| Formula | Case | Functional | Remark | Result |
|---|---|---|---|---|
| near-interfacial oxygen vacancy in the HfSiO4/Si(001) system | HfSiO4 on the top face of Si(001), site bonded to 2 Hf plus 1 Si in the amorphous HfSiO4, 7.1 Å from interface 1 | r²SCAN | one site in one model; a nearby site is lower; a lower state of another sort isn't counted; not converged with the cell's size; a lower structure may be missing; the same calculation in HSE06 missed its lab check | trap energy E_T − E_V for the +2/0 transition, referenced to the Si valence band 0.74 eV |
| an N vacancy near the interface of Si3N4 on Si(111) | 0.8 Å into the amorphous Si3N4 from interface 1, at a site bonded to 3 Si | HSE | one site in one model; a metastable level; this method missed its lab check | trap energy E_T − E_V for the 0/-1 transition, referenced to the Si valence band 0.98 eV; E_c − E(0/-1), Si 0.15 eV; 0/-1 CTL referenced to the VBM of amorphous Si3N4 2.47 eV; energy from the 0/-1 transition level up to the amorphous Si3N4 CBM 1.98 eV |
| interstitial H near the HfO2/Si(001) interface | interface 2 (lower (001) face of Si, against HfO2), 7.9 Å into the Si, coordinated by 2 Si in charge state +1 and by 1 Si in charge state -1 | r²SCAN | one site in one model; a metastable level in HSE06; the same calculation in HSE06 missed its lab check | trap energy E_T − E_V for the +1/0 transition, referenced to the Si valence band 0.54 eV |
| Ti occupying a lattice site of Si with additional H near the interface between a film of Si4O5N2 and its Si(001) substrate | in the silicon, 3.1 Å away from interface 1 | HISS | one site in one model; one charge is only metastable; the passivant doesn't stay bonded at the defect; includes a wider rearrangement of the stack; not checked against measurements | trap energy E_T − E_V for the +1/0 transition, referenced to the Si valence band -0.05 eV |
| P on Si's site with added H near the interface of SiO2 on Si(001) | 7.8 Å into the Si from interface 1 | TASK | one site in one model; a metastable level in HSE06; the passivant doesn't stay bonded at the defect; the same calculation in HSE06 missed its lab check | trap energy E_T − E_V for the +2/+1 transition, referenced to the Si valence band 0.06 eV; trap energy E_T − E_V for the +1/0 transition, referenced to the Si valence band 0.05 eV |
| a Si vacancy near the interface of ZrO2/SiO2 on Si(001) | 7.2 Å into the Si from interface 1, the upper (001) face of Si against SiO2, at a site bonded to 4 Si | TASK | one site in one model; a nearby site is lower; a lower state of another sort isn't counted; the same calculation in HSE06 missed its lab check | trap energy E_T − E_V for the +1/0 transition, referenced to the Si valence band 0.02 eV |
| B≡Si3 in place of •Si≡Si3 near the (001) Si/Al2O3 interface | 0.9 Å into the silicon from its upper (001) interface with Al2O3 (interface 1) | HISS | one site in one model; the same calculation in HSE06 missed its lab check | trap energy E_T − E_V for the 0/-1 transition, referenced to the Si valence band 1.11 eV |
| H_i near the interfaces of the Hf0.5Zr0.5O2/SiO2/Si(001) stack | interface 2, first SiO2/Hf0.5Zr0.5O2 contact, site 1.7 Å inside a-SiO2, coordinated by 1 O at q = +1, by 2 Hf at q = -1 | r²SCAN | one site in one model; its depth differs with its charge; the same calculation in HSE06 missed its lab check | trap energy E_T − E_V for the +1/-1 transition, referenced to the Si valence band 0.19 eV |
| an N vacancy with added 2 H near the interface of Si2N2O on Si(001) | 0.2 Å into the Si from interface 1 | TASK | one site in one model; the same calculation in HSE06 missed its lab check | trap energy E_T − E_V for the 0/-1 transition, referenced to the Si valence band 0.73 eV |